Calculated properties

DFT (PBEsol) run on orthorhombic AuIF6 [No. 71] (remark: doubtful) finished: average nearest-neighbor distance = 2.060 Å
PBE0-1/3 run on C10H5ClF2N2OS [P-1] finished: calculated E_g (direct) = 4.985 eV
HSE06 hybrid DFT run on rhombohedral Li2SiWO6 [No. 146] finished: electron band mass = 1.33 m_e
r2SCAN-L run on cubic NbRh2 [No. 227] finished: formation energy per atom = -0.16 eV atom⁻¹
DFT (PBEsol) run on Cd6ZnS2Se5 [R3m], -2.4% biaxial strain in the (0001) plane finished: calculated E_g = 0.48 eV
DFT-LDA run on orthorhombic CdPbO2 [No. 25], at 8 GPa (remark: doubtful) finished: directionally averaged hole effective mass (harmonic mean) = 1.531 m_e
optB88-vdW run on rock-salt cadmium telluride, ε_biax = -0.75% in the (111) plane finished: N(E) within ~0.2 eV of E_F = 0.505 states/eV per atom, mean magnitude of the group velocity on the Fermi surface = 5.593 10⁵ m/s
r2SCAN meta-GGA run on Hf4Zn2Sn5 [P2/m] finished: average distance from the Sn site to its first coordination shell = 3.123 Å